When the aqueous cleavage of the Si-O bond of Si((CH2)3NH2)(OH)2-OSiH3 (a cluster model of a low-k film or a silane's monolayer) by HF (microsolvated by 3 extra waters, 1 mol/L etchant, associative route) is calculated with ωB97M-V/C-PCM//B3LYP-D4 (remark: this method missed its lab check), the Gibbs energy of the reactant complex relative to the separated reactants (25 °C) is -22.5 kJ/mol, the Gibbs energy of the first transition state relative to the separated reactants (Si-F forms, 25 °C) is 19.3 kJ/mol, the Gibbs energy of the intermediate relative to the separated reactants (adduct, 25 °C) is 8.3 kJ/mol, the Gibbs energy of the second transition state relative to the separated reactants (Si-O breaks, 25 °C) is 30.3 kJ/mol and the Gibbs energy of the product complex relative to the separated reactants (25 °C) is 2.0 kJ/mol.
When the breaking of the Si-N bond in a cluster model of SiCN, Si(CH3)2(NH2)-NHSiH3, by HF with H3O⁺ participation in the aqueous phase (3 additional explicit water molecules, 1 M preassociated etchant, associative pathway) is calculated with PBE0-D3(BJ)/SMD//B3LYP-D4 (remark: this method missed its lab check), the Gibbs energy of the reactant complex relative to the separated reactants (25 °C) is -43.8 kJ/mol, the Gibbs energy of the first transition state relative to the separated reactants (Si-F forms and H transfer, 25 °C) is -12.0 kJ/mol, the Gibbs energy of the first intermediate relative to the separated reactants (adduct, 25 °C) is -39.7 kJ/mol, the Gibbs energy of the second intermediate relative to the separated reactants (adduct, 25 °C) is -68.8 kJ/mol, the Gibbs energy of the third transition state relative to the separated reactants (Si-N breaks, 25 °C) is -48.4 kJ/mol and the Gibbs energy of the product complex relative to the separated reactants (25 °C) is -89.3 kJ/mol.
We ran LC-ωPBE-D3(BJ)/SMD//B3LYP-D4 on the aqueous cleavage of the Ge-O bond of Ge(GeH3)3-OH (a cluster model of germanium) by H2O2 (keeping its O-O bond) (3 further explicit waters, etchant at 1 mol/L, associative path) (remark: this method missed its lab check) and found that its Gibbs energy of the reactant complex relative to the separated reactants (25 °C) is 19.3 kJ/mol, its Gibbs energy of the first transition state relative to the separated reactants (Ge-O forms and 2 H transfers, 25 °C) is 105.9 kJ/mol, its Gibbs energy of the intermediate relative to the separated reactants (adduct, 25 °C) is 103.4 kJ/mol, its Gibbs energy of the second transition state relative to the separated reactants (Ge-O breaks and 2 H transfers, 25 °C) is 104.3 kJ/mol and its Gibbs energy of the product complex relative to the separated reactants (25 °C) is 18.2 kJ/mol.
We ran ωB97M-V/SMD//B3LYP-D4 on the reaction Ge(OH)3-GeH3 + OH⁻ (Ge-Ge cleavage, aqueous, Ge cluster model) (microsolvated by 3 extra waters, 1 mol/L etchant, associative route) (remark: this method missed its lab check) and found that its Gibbs energy of the reactant complex relative to the separated reactants (25 °C) is 10.1 kJ/mol, its Gibbs energy of the first transition state relative to the separated reactants (Ge-O forms, 25 °C) is 33.3 kJ/mol, its Gibbs energy of the first intermediate relative to the separated reactants (adduct, 25 °C) is 9.2 kJ/mol, its Gibbs energy of the second transition state relative to the separated reactants (Ge-Ge breaks, 25 °C) is 63.3 kJ/mol, its Gibbs energy of the second intermediate relative to the separated reactants (with the bond broken and a new group on the center, 25 °C) is 56.2 kJ/mol and its Gibbs energy of the third transition state relative to the separated reactants (H transfer, 25 °C) is 77.4 kJ/mol.
When the aqueous cleavage of the Si-Si bond of Si(SiH3)(CH3)(OH)-SiH3 (a cluster model of silicon with carbon) by HF2⁻ (microsolvated by 3 extra waters, 1 mol/L etchant, associative route) is calculated with PBE0-D3(BJ)/SMD//B3LYP-D4 (remark: this method missed its lab check), the Gibbs energy of the reactant complex relative to the separated reactants (25 °C) is 17.6 kJ/mol, the Gibbs energy of the first transition state relative to the separated reactants (Si-F forms, 25 °C) is 64.9 kJ/mol, the Gibbs energy of the first intermediate relative to the separated reactants (adduct, 25 °C) is 55.4 kJ/mol, the Gibbs energy of the second transition state relative to the separated reactants (Si-Si breaks, 25 °C) is 70.9 kJ/mol, the Gibbs energy of the second intermediate relative to the separated reactants (with the bond broken and a new group on the center, 25 °C) is 51.7 kJ/mol and the Gibbs energy of the third transition state relative to the separated reactants (3 H transfers, 25 °C) is 53.5 kJ/mol.
When Si nitride Si-N bond cleavage by OH⁻ (Si(OH)3-NH2 cluster, aqueous phase) (microsolvated by 3 extra waters, 1 mol/L etchant, associative route) is calculated with r2SCAN-D4/SMD//B3LYP-D4 (remark: this method missed its lab check), the Gibbs energy of the reactant complex relative to the separated reactants (25 °C) is -12.0 kJ/mol, the Gibbs energy of the first transition state relative to the separated reactants (Si-O forms, 25 °C) is 38.9 kJ/mol, the Gibbs energy of the first intermediate relative to the separated reactants (adduct, 25 °C) is 16.5 kJ/mol, the Gibbs energy of the second transition state relative to the separated reactants (H transfer, 25 °C) is 23.2 kJ/mol, the Gibbs energy of the second intermediate relative to the separated reactants (adduct, 25 °C) is -4.8 kJ/mol and the Gibbs energy of the third transition state relative to the separated reactants (H transfer, 25 °C) is -0.6 kJ/mol.
When the aqueous acid etch step on an oxidized Ti nitride surface (cluster Ti(OH)3-NHTi(OH)3, Ti-N bond hydrolyzed with H3O⁺) (hydrolytic pathway, 1 M etchant, 3 added explicit waters) is calculated with ωB97M-V/SMD//B3LYP-D4 (remark: this method missed its lab check; includes the metal's uptake of water; the metal may hold too few waters; forms with a further bridge, which can be much lower, were left out), the Gibbs energy of the reactant complex relative to the separated reactants (25 °C) is -35.8 kJ/mol, the Gibbs energy of the transition state relative to the separated reactants (Ti-N breaks, 25 °C) is -11.5 kJ/mol and the Gibbs energy of the product complex relative to the separated reactants (25 °C) is -83.3 kJ/mol.
We ran r2SCAN-D4/SMD//B3LYP-D4 on the aqueous acid etch step on an oxidized Zr nitride surface (cluster Zr(OH)3-NH2, Zr-N bond hydrolyzed with H3O⁺) (hydrolytic pathway, 1 M etchant, 3 added explicit waters) (remark: this method missed its lab check; includes the metal's uptake of water; the metal may hold too few waters) and found that its Gibbs energy of the reactant complex relative to the separated reactants (25 °C) is -118.1 kJ/mol, its Gibbs energy of the transition state relative to the separated reactants (Zr-N breaks, 25 °C) is -69.1 kJ/mol and its Gibbs energy of the product complex relative to the separated reactants (25 °C) is -110.3 kJ/mol.
We ran ωB97M-V/SMD//B3LYP-D4 on the aqueous cleavage of the Ge-Si bond of Ge(SiH3)(OH)2-SiH3 (a cluster model of SiGe) by water (helped by HF) (3 further explicit waters, etchant at 1 mol/L, direct path with no adduct) (remark: this method missed its lab check) and found that its Gibbs energy of the reactant complex relative to the separated reactants (25 °C) is 19.6 kJ/mol, its Gibbs energy of the transition state relative to the separated reactants (Ge-O forms, Ge-Si breaks and H transfer, 25 °C) is 162.3 kJ/mol and its Gibbs energy of the product complex relative to the separated reactants (25 °C) is -6.5 kJ/mol.
When the attack of aqueous OH⁻ on SiGe beneath its native oxide (modeled by the Ge(OSiH3)(SiH3)2-SiH3 cluster) with rupture of the Ge–Si bond (microsolvated by 3 extra waters, 1 mol/L etchant, associative route) is calculated with r2SCAN-D4/SMD//B3LYP-D4 (remark: this method missed its lab check), the Gibbs energy of the reactant complex relative to the separated reactants (25 °C) is 30.3 kJ/mol, the Gibbs energy of the first intermediate relative to the separated reactants (adduct, 25 °C) is 16.2 kJ/mol, the Gibbs energy of the second intermediate relative to the separated reactants (with the bond broken and a new group on the center, 25 °C) is 88.2 kJ/mol, the Gibbs energy of the third transition state relative to the separated reactants (H transfer, 25 °C) is 77.9 kJ/mol and the Gibbs energy of the product complex relative to the separated reactants (25 °C) is -5.6 kJ/mol.
When the wet-etch step in which aqueous Cl⁻ breaks the Hf-O bond of the HfO2 cluster model Hf(OH)3-OHf(OH)3 (3 extra explicit H2O, [etchant] = 1 M, incoming ligand coordinates to the metal first) is calculated with ωB97M-V/SMD//B3LYP-D4 (remark: this method missed its lab check; includes the metal's uptake of water; the metal may hold too few waters; forms with a further bridge, which can be much lower, were left out), the Gibbs energy of the reactant complex relative to the separated reactants (25 °C) is -85.7 kJ/mol, the Gibbs energy of the first transition state relative to the separated reactants (Hf-Cl forms, 25 °C) is -61.8 kJ/mol, the Gibbs energy of the intermediate relative to the separated reactants (with the bond whole and a new group other than water on the metal, 25 °C) is -105.8 kJ/mol, the Gibbs energy of the second transition state relative to the separated reactants (Hf-O breaks, 25 °C) is -41.7 kJ/mol and the Gibbs energy of the product complex relative to the separated reactants (25 °C) is -50.2 kJ/mol.
We ran LC-ωPBE-D3(BJ)/SMD//B3LYP-D4 on the aqueous etching reaction in which HF acts with ethanoic acid to split the Si–N bond of SiF3-NHSiH3 (a model cluster for Si3N4) (3 additional explicit water molecules, 1 M preassociated etchant, associative pathway) (remark: this method missed its lab check) and found that its Gibbs energy of the reactant complex relative to the separated reactants (25 °C) is 22.2 kJ/mol, its Gibbs energy of the first transition state relative to the separated reactants (Si-F forms and H transfer, 25 °C) is 33.0 kJ/mol, its Gibbs energy of the first intermediate relative to the separated reactants (adduct, 25 °C) is 1.3 kJ/mol, its Gibbs energy of the second transition state relative to the separated reactants (2 H transfers, 25 °C) is 6.8 kJ/mol, its Gibbs energy of the second intermediate relative to the separated reactants (adduct, 25 °C) is -23.7 kJ/mol and its Gibbs energy of the third transition state relative to the separated reactants (Si-O forms, 25 °C) is -14.1 kJ/mol.
When the aqueous cleavage of the Si-H bond of Si(OSiH3)(SiH3)(OH)-H (a cluster model of silicon with oxygen) by OH⁻ (microsolvated by 3 extra waters, 1 mol/L etchant, associative route) is calculated with r2SCAN-D4/SMD//B3LYP-D4 (remark: this method missed its lab check), the Gibbs energy of the reactant complex relative to the separated reactants (25 °C) is -18.4 kJ/mol, the Gibbs energy of the first transition state relative to the separated reactants (Si-O forms and 2 H transfers, 25 °C) is 21.9 kJ/mol, the Gibbs energy of the first intermediate relative to the separated reactants (adduct, 25 °C) is 0.6 kJ/mol, the Gibbs energy of the second transition state relative to the separated reactants (Si-H breaks, 25 °C) is 16.4 kJ/mol, the Gibbs energy of the second intermediate relative to the separated reactants (with the bond broken and a new group on the center, 25 °C) is -3.5 kJ/mol and the Gibbs energy of the product complex relative to the separated reactants (25 °C) is -110.3 kJ/mol.
We ran ωB97M-V/C-PCM//B3LYP-D4 on the aqueous oxidation of the Si-Si bond of SiH-Si under the dimer of a nine-atom cage cut from Si(100) and capped with H (a cluster model of silicon) by peracetic acid (3 further explicit waters, etchant at 1 mol/L, one-step oxidation) (remark: this method missed its lab check) and found that its Gibbs energy of the reactant complex relative to the separated reactants (25 °C) is 33.5 kJ/mol, its Gibbs energy of the transition state relative to the separated reactants (2 Si-O bonds form, Si-Si breaks, O-O breaks and 4 H transfers, 25 °C) is 128.2 kJ/mol and its Gibbs energy of the product complex relative to the separated reactants (25 °C) is -448.2 kJ/mol.
We ran ωB97M-V/SMD//B3LYP-D4 on Si nitride Si-N bond cleavage by NH2O⁻ (Si(OH)3-N(SiH3)2 cluster, aqueous phase) (microsolvated by 3 extra waters, 1 mol/L etchant, associative route) (remark: this method missed its lab check) and found that its Gibbs energy of the reactant complex relative to the separated reactants (25 °C) is -29.4 kJ/mol, its Gibbs energy of the first transition state relative to the separated reactants (Si-O forms, 25 °C) is 11.4 kJ/mol, its Gibbs energy of the intermediate relative to the separated reactants (adduct, 25 °C) is -9.5 kJ/mol, its Gibbs energy of the second transition state relative to the separated reactants (Si-N breaks, 25 °C) is 41.3 kJ/mol and its Gibbs energy of the product complex relative to the separated reactants (25 °C) is -39.1 kJ/mol.
We ran ωB97M-V/SMD//B3LYP-D4 on the water-only wet etch step on an oxidized Zr nitride surface (cluster Zr(OH)3-NHZr(OH)3, Zr-N bond hydrolyzed) (hydrolysis in pure water, 3 additional explicit water molecules) (remark: this method missed its lab check; includes the metal's uptake of water; the metal may hold too few waters; forms with a further bridge, which can be much lower, were left out) and found that its Gibbs energy of the reactant complex relative to the separated reactants (25 °C) is -136.7 kJ/mol and its Gibbs energy of the product complex relative to the separated reactants (25 °C) is -190.1 kJ/mol.